| crystal | symmetry | case | functional | directionally averaged hole effective mass (harmonic mean) [m_e] | elastic strain energy [meV per atom] | longitudinal stress in uniaxial tension (+) or compression (−) [GPa] |
|---|---|---|---|---|---|---|
| tetragonal zirconium oxysulfide | P4/nmm, No. 129 | +3% [110] uniaxial strain | DFT-r2SCAN | 0.521 | 9.114 | 6.959 |